Computed values

HSE06 gives a Pb-for-In substitution (site 2 of 2) in Ga2InN2As in P3m1 (site fraction 1/8) (remark: doubtful: it includes the strain energy of another functional's geometry) a substitution energy of 2.52 eV.
WC gives Ti substituting for In in InS in Pnnm (25% Ti) a net spin moment of the cell of 1 μB and a largest spin moment on one atom of 0.682 μB.